* step in which adsorbed Pt(CH3)2(CO)2 and adsorbed H react to give adsorbed Pt(CH3)(CO)2 and adsorbed CH4 on Pt(111): rev-vdW-DF2 Pt–C distance in the transition state, breaking bond 2.30 angstrom, C–H distance in the transition state, forming bond 1.54 angstrom, imaginary frequency of the transition state (magnitude, rigid slab) 1149 cm^-1, Bader charge on the adsorbate in the transition state (net) 0.12 e, ZPE correction to the forward barrier -0.02 eV